First-principles data

- BaILuO6 (P312, #149), (0001) biaxial strain, ε = +2%: PBEsol+D3(BJ) calculated minimum direct band gap 1.717 eV